DFT results

With DFT-LDA, we obtain for Cu3Au-type Pd3Mn a density of states within about 0.2 eV of the Fermi level of 1.067 states/eV per atom, a spin polarisation near the Fermi level of -0.94 % and a largest spin moment on one atom of 3.732 μB. Measurements on Pd3Mn (tetragonal, I4/mmm) find an ordered moment of 4.1 μB (for Mn, 77 K).
With DFT (PBE), we obtain for WTiO4 (space group Cmmm) (+1.2% [100] uniaxial strain) a density of states within about 0.2 eV of the Fermi level of 0.634 states/eV per atom, an energy relative to the unstrained cell of 2.220 meV/atom and a uniaxial stress, positive in tension of 5.622 GPa.